Task: estimate the r2SCAN+rVV10 result for Cl₂NbSe₂ [P-1].
Answer: net spin moment 0.00 Bohr magnetons per atom

Q: What does r²SCAN give for Pt₃Sb₄Sn₂ [Pm]?
A: The elastic shear modulus is 48 GPa and the E is 125 GPa.